According to r2SCAN with HSE06 band edges, gold replacing titanium (Au(Ti)) in rutile TiO₂ (P4₂/mnm, No. 136) (remark: further charges may be stable) has a zero-phonon energy for electron capture at a centre of charge +1 of 1.72 eV, a Franck-Condon shift dFC for capture of an electron by a center of charge +1 of 0.78 eV, an avg. phonon energy (e⁻ capture at q = +1) of 77 meV, a Huang–Rhys factor (lower bound) for electron capture in the +1 charge state of 10.1, a classical electron capture barrier for charge state +1 of 0.28 eV and an Eem (radiative e⁻ capture, initial charge +1) of 0.93 eV.